Simulation summary

[r2SCAN meta-GGA] TiAlN₂ (space group I4₁/amd, No. 141), Heᵢ diffusion (remark: not checked against measurements): migration energy Em along [001] excluding zero-point energy = 0.26 eV, zero-point-corrected activation energy for migration in the [001] direction = 0.21 eV
[RPBE on rescaled r2SCAN geometries] Ta₄N₅ (space group I4/m, No. 87), Cᵢ diffusion, the diffusing carbon pushes a host nitrogen atom off its site and takes its place along the way (remark: not checked against measurements): migration energy Em along [001] excluding zero-point energy = 2.82 eV, activation energy for migration parallel to [001] including r2SCAN zero-point energy = 2.77 eV